Calculated properties

C on B's site next to S on N's site in BN (F-43m) (charge +1, spin 1/2, about C3v symmetry, nucleus: S with 3 B at 1.77 Å and 1 C at 1.99 Å, part of the defect, 1.99 Å from the atom with the most spin) was studied in DD-PBE0 on HSE06 geometries (remark: the isotropic part lacks core polarization), where its isotropic ³³S hyperfine constant equals 156 MHz and its dipolar part T of the ³³S hyperfine tensor (A∥ = A_iso + 2T) equals 16.4 MHz.
Within harmonic transition-state theory on r2SCAN+rVV10//rev-vdW-DF2, SiH2I2* → SiH2I* + I* on O-precovered, Si-terminated Mo3Si(110) (17.0 O/nm²) (1.35 nm² cell) (remark: the same calculation in rev-vdW-DF2 missed its lab check on clean surfaces' barriers; the surface itself rearranges; the layer rearranges into a lower form than its reference; it may split as it lands; the layer has a lower arrangement that the search missed; counts from the reactant's rearranged layer; the top may be too high, as its layer is in a higher form than the reactant's; the search may have missed a lower arrangement of the layer; may include a further rebuilding of the surface; only an estimate, as no saddle converged) is found to have a log10 k_fwd (s⁻¹) at 200 °C of -1.0, a log10 k_fwd (s⁻¹) at 300 °C of 1.4 and a log10 k_fwd (s⁻¹) at 400 °C of 3.2.